hexagonal CrMoP2 (space group P-6m2, hexagonal), P-6m2-ordered, unlike-pair fraction 19%
functional: DFT-HSE06
calculated electronic band gap: 0.00 eV

cotunnite (lead(II) chloride), +0.75% [010]/[100] shear strain
functional: GW (G₀W₀@HSE06)
calculated electronic band gap: 5.67 eV
measured: unstrained PbCl2 (orthorhombic, Pnma): band gap 4.86 eV (5 K, from n=1 and n=2 excitons, assumed hydrogenic, exciton series)

tetragonal UCo5Si3 (space group P4/mmm, tetragonal), (001)-plane biaxial strain: +1.5%
functional: HISS
calculated electronic band gap: 0.00 eV

triclinic GaSH (space group P1, triclinic)
functional: DD-PBE0
calculated electronic band gap: 3.61 eV

tetragonal BeCAs2 (space group I-42d, tetragonal)
functional: DFT-HSE06
calculated electronic band gap: 0.19 eV

triclinic ordered AuAl0.25Ga0.75Te2 (space group P1, triclinic)
functional: DFT-r2SCAN
calculated electronic band gap: 1.00 eV

triclinic BaAsP2 (space group P-1, triclinic)
functional: DFT-HSE06
calculated electronic band gap: 1.12 eV

tetragonal K2BaIrO4 (space group I-4m2, tetragonal)
functional: optB88-vdW
calculated electronic band gap: 0.33 eV

triclinic CuAg3Cd2Ge2S2Te6 (space group P1, triclinic), 2 GPa
functional: DFT-PBEsol
remark: doubtful: the gap is so narrow that the bands may be crossed or inverted
calculated electronic band gap: 0.12 eV

rhombohedral Ag2TiCl6 (space group R-3, rhombohedral), keeping the Ag2ZrCl6 lattice
functional: evGW@r2SCAN
calculated electronic band gap: 4.42 eV

monoclinic Ba3Bi2P4 (space group C2/c, monoclinic)
functional: TASK
calculated electronic band gap: 1.01 eV

orthorhombic KNp2Te6 (space group Immm, orthorhombic)
functional: DFT-r2SCAN
calculated electronic band gap: 0.00 eV